With PET-MAD, harmonic, on a structure that the potential relaxed and DFT didn't, we obtain for monoclinic GaCu3O6 (C2/m) a lowest optical phonon at Γ (negative if imaginary) by a learned potential of 86 cm⁻¹, a highest phonon at Γ without the LO shift by a learned potential of 760 cm⁻¹, a lowest phonon among the waves that double the cell (negative if imaginary) by a learned potential of 35 cm⁻¹, a most imaginary phonon (negative, or 0 if there is none) by a learned potential of 0 cm⁻¹, a top of the phonon spectrum by a learned potential of 797 cm⁻¹ and a mean phonon frequency by a learned potential of 379 cm⁻¹.
Calculations on tetragonal ReTaLaO6 (P-4n2) with r2SCAN, by a search for non-collinear orders yield a net moment with spins free to turn of 0.00 μB per formula unit.
Calculations on ErCrCoSi2 (P4/nmm) with PBEsol yield a volume of 15 Å³/atom.
Calculations on orthorhombic Pd4MnH (Cmmm) with r2SCAN yield a net moment of 0.8 μB/atom.
With r2SCAN, we obtain for orthorhombic GaMn5N2 (Cmcm) a volume of 12 Å³/atom.
Calculations on monoclinic MoScSbO6 (Pc) with r2SCAN+rVV10 yield a volume of 12 Å³/atom.
Calculations on triclinic Fe2BaGeSe6 (P-1) with r2SCAN yield a volume of 28 Å³/atom.
With r2SCAN, we obtain for tetragonal Os5TaTh2O2 (I4/mmm) a shear modulus of 40 GPa and a Young's modulus of 113 GPa.